{"formula": "Zr4Ta4SiGe3", "sg": "Amm2", "xc": "DFT-LDA", "remark": "doubtful: it includes the strain energy of another functional's geometry", "formation enthalpy [eV/atom]": -0.72}
{"formula": "Rb₂SCl₆", "sg": "Fm-3m", "case": "+1% uniaxial strain parallel to [111]", "xc": "PBEsol+D3(BJ)", "average volume per atom [Å³/atom]": 24.7}
{"formula": "Ca2NiP", "sg": "Amm2", "xc": "DFT (PBEsol)", "ρ(300 K) [μΩ-cm]": 75.1}
{"formula": "CsKLi₂ZrSe₄", "sg": "P2", "case": "ε = -3% along [100], all other strain components zero", "xc": "HSE06 hybrid DFT", "calculated smallest direct gap [eV]": 3.428}
{"formula": "InGa3P4", "sg": "Amm2", "xc": "SevenNet-l3i5 (machine-learned potential)", "average volume per atom [Å³/atom]": 23.6}
{"formula": "SrAl2Te4", "sg": "I422", "case": "-0.75% biaxial strain in the (001) plane", "xc": "DFT (PBEsol)", "static relative permittivity": 12.5}
{"formula": "In₂AlAs₃", "sg": "Cmc2₁", "xc": "HSE06 hybrid DFT", "calculated bandgap energy [eV]": 1.19}
{"formula": "calcium nitride", "sg": "P-3m1", "case": "ε_biax = +2.4% in the (10-10) plane", "xc": "AM05", "elastic strain energy [meV per atom]": 3.144, "mean in-plane stress (negative in compression) [GPa]": 1.303}